| formula | space group | system | method | average transverse strain [%] |
|---|---|---|---|---|
| ordered Zn₀.₈₇₅Hg₀.₁₂₅Se₀.₈₇₅Te₀.₁₂₅ | P3m1 | +2% uniaxial strain along [0001] | HSE06 | -0.496 |
| NbS₂ | P6₃/mmc | -3% uniaxial strain along [11-20] | r²SCAN+D3(BJ) | 0.637 |
| Zr₂Hf₂PtSe₁₀ | P3m1 | -1.5% uniaxial strain along [11-20] | r²SCAN+rVV10 | 0.343 |
| RuCu3Al3 | R3m | +1% uniaxial strain along [11-20] | r²SCAN | -0.384 |
| TlGaSSe | P3m1 | +1.5% uniaxial strain along [1-100] | HSE06+D3 | -0.427 |
| HfZr₄CN₄ | R3m | +1% uniaxial strain along [1-100] | r²SCAN | -0.257 |
| calcite-type InBO₃ | R3̄c | +2% uniaxial strain along [1-100] | r²SCAN | -0.708 |
| CuFeS₂ | I4̄ | +3% uniaxial strain along [001] | PBEsol | -1.276 |
| Mg₃Ni₂PdGa₃ | P6̄ | +2% uniaxial strain along [11-20] | r²SCAN | -0.659 |
| VPO₅ | P4₂/mbc | +2% uniaxial strain along [001] | r²SCAN | -0.889 |
| rhombohedral graphite (C) | R-3m | -1% uniaxial strain along [0001] | r²SCAN+rVV10 | -0.004 |
| PtCoO2 | R-3m | -1% uniaxial strain along [1-100] | r²SCAN | 0.268 |
| Sr2CuO2Cl2 | I4/mmm | +2% uniaxial strain along [110] | r²SCAN | -0.570 |